Calculated properties

[DFT-LDA] Ca3SeC3 (P-6m2), (11-20) surface, 10.1 Å film: computed band gap = 0.51 eV
[rMS-RPBEl] Co4Mo4VTi7 (Fd-3m), distant dopant pair: density of states within about 0.4 eV of the Fermi level = 0.762 states/eV per atom
[vdW-DF2] Al6CuNi4Pt (P4mm): density of states within about 0.4 eV of the Fermi level = 0.338 states/eV per atom
[r2SCAN meta-GGA] BiTi2 (I4/mmm): density of states within about 0.4 eV of the Fermi level = 1.109 states/eV per atom
[GGA-PBEsol] MoV(110) (Pm-3m), t_film = 12.9 Å: surface energy = 2.98 J/m²
[BEEF-vdW] Ag9Cu (P4/mmm): density of states within about 0.2 eV of the Fermi level = 0.274 states/eV per atom
[HSE06 hybrid DFT] Ba3MnN3 (P63/m), (0001) surface, 5.4 Å film: magnetic moment = 0.14 μB per atom
[r2SCAN meta-GGA] CsYbS2 (R-3m), (11-20) surface, 4.0 Å film (remark: 4f levels left out): ionization energy = 5.24 eV
[HSE06 hybrid DFT] Ni3Ti5 (P4/mmm): density of states within about 0.2 eV of the Fermi level = 0.637 states/eV per atom
[HSE06 hybrid DFT] Cs3CoCl5 (I4/mcm), neutral Cu interstitial, 36-atom cell (remark: doubtful): computed widest gap near the Fermi level = 1.062 eV
[r2SCAN meta-GGA] Ru5W(10-10) (P-62m), t_film = 4.1 Å: work function = 4.47 eV
[GGA-PBEsol] Y3PS2 (P-3m1), neutral S-on-P antisite, 24-atom cell, from the pure elements: formation energy = -0.83 eV
[MACE-MPA-0 (machine-learned potential)] AgScBaS2Se(110) (Cmcm), t_film = 11.5 Å: surface energy = 0.38 J/m²
[MS-B86bl] SnAg4SiS2Te4 (Cm): volume = 28.7 Å³ per atom
[HSEsol] IrBaGe3 (I4mm), substitutional gallium on the germanium site (4-fold site), 1-in-15 replacement: density of states within about 0.4 eV of the Fermi level = 0.370 states/eV per atom
[mBEEF] Al3Ta5 (Cmmm): density of states within about 0.4 eV of the Fermi level = 0.607 states/eV per atom
[r2SCAN meta-GGA] Al4Cu4WTa3 (Cm), neutral copper on the aluminum site (next to 2 Al, 4 Cu and 6 Ta), 36-atom supercell (remark: doubtful: the average over energy may be far from the value at the Fermi level itself, and can even change the other way): density of states within about 0.4 eV of the Fermi level = 0.491 states/eV per atom
[LDA (VWN)] CdI2-type VBr2 (P-3m1), sheet, 4 layers (remark: not the ground state): largest spin moment on one atom = 2.598 μB
[r2SCAN+D3(BJ)-ATM] Al2VTi4C3 (R-3m), substitutional chlorine on the carbon site (next to 3 Ti and 3 V), 1-in-12 replacement: density of states within about 0.4 eV of the Fermi level = 0.429 states/eV per atom
[HSE06 hybrid DFT] Ca2CdBi2 (Cmc21): volume = 31.6 Å³ per atom
[HSE06 hybrid DFT] Fe6BSi2 (P-62m): computed band gap = 0.00 eV
[GGA-PBEsol] rorisite (CaFCl) (P4/nmm), neutral Ca vacancy, under +1.2% of biaxial strain in the (001) plane, 24-atom cell: net spin moment of the cell = 2 μB, largest spin moment on one atom = 0.273 μB
[BLYP] ordered Cs0.5Rb0.5F2 (Cmmm): density of states within about 0.4 eV of the Fermi level = 0.713 states/eV per atom
[v2-sregTM] Nb2BAs (P63/mmc): density of states within about 0.2 eV of the Fermi level = 0.302 states/eV per atom